C26H10N4Se4 (space group P-1) | rVV10 (remark: doubtful: the gap is so narrow that the bands may be inverted) | hole mass (harmonic mean over directions) 1.689 m_e